Task: estimate the HSE06 result for Zn_Ba in orthorhombic Ba2ZnSb2 in Ibam, #72.
Answer: (0/2-) thermodynamic transition level above the valence band edge 0.54 eV and (0/2-) thermodynamic transition level below the conduction band edge 0.26 eV

Q: What does r2SCAN give for Cu as a dilute alloying solute in orthorhombic Ta3S2 in Aem2, #39 (remark: it replaces S)?
A: The solution energy at the solubility limit is 1.50 eV and the solute-induced volume change is -5.0 Å³ per solute atom.